Computed values

crystal; symmetry; theory; result
VAl₅; P6₃22; r²SCAN; "nearest neighbours (Al–Al) 2.74 Å; nearest neighbours (V–Al) 2.74 Å"
Ba₂Cu₃MgF₁₄; P1̄; r²SCAN; mean electron mass 23.00 electron masses
C₅H₅NCl₂; P2₁/m; r²SCAN+rVV10; calculated band gap 3.08 eV
Dy₃BiO₇; Cmcm; r²SCAN; "electron density of states mass 0.63 m_e; effective density of conduction states at 300 K 1.3e+19 per cm³; distance to the next conduction band 0.94 eV; hole mass 1.8 m_e; hole density of states mass 2.2 m_e; effective density of valence states at 300 K 8.1e+19 per cm³"
Pb₂Te₃; C2/c; HSE; "calculated least direct gap 0.84 eV; calculated band gap with spin-orbit coupling 0.41 eV; calculated least direct gap with spin-orbit coupling 0.47 eV"
Li₄Y₃BiS₈; R3̄m; r²SCAN shifted to the HSE06 gap + SOC; "refractive index at 589 nm (across c) 2.72; refractive index at 589 nm (along c) 2.57"
Cu3GaSe4; I-42m; r²SCAN; "interband ε2 (3 eV) 2.4; interband ε2 (5 eV) 6.8"
CmO₂; Fm3̄m; r²SCAN; volume 13.3 Å³ per atom